First-principles data

## GaN (space group P63mc) doped with 1.2×10²¹ cm⁻³ Cl (2.78% of the N sublattice), periodically doped with neutral impurities, r2SCAN cell parameters from before doping, excluding SOC
r²SCAN results
remark: the same calculation in HSE06 missed its lab check
optical effective mass of the electrons: 0.642 m_e
unscreened plasma energy: 2.29 eV